When monoclinic ZnBe2Se3 (Cc) is calculated with r2SCAN, the elastic tensor component C44 is 40.7 GPa, the elastic tensor component C55 is 39.8 GPa, the elastic tensor component C66 is 49.6 GPa, the elastic tensor component C15 is 13.2 GPa, the elastic tensor component C25 is -12.4 GPa and the elastic tensor component C35 is 0.8 GPa. When orthorhombic Ba4Ti3O10 (Fmm2) is calculated with r2SCAN, the elastic tensor component C11 is 228 GPa, the elastic tensor component C12 is 81.0 GPa, the elastic tensor component C13 is 6.8 GPa, the elastic tensor component C22 is 222 GPa, the elastic tensor component C23 is 78.7 GPa and the elastic tensor component C33 is 191 GPa.